Crystal & Symmetry & System & Method & Remark & DOS near EF (about ±0.2 eV) [states/eV per atom] \\
\hline
orthorhombic platinum boride (Pt2B) & Pnnm, orthorhombic & (010) surface, 8.4 Å slab & vdW-DF3-opt1 & doubtful & 0.311 \\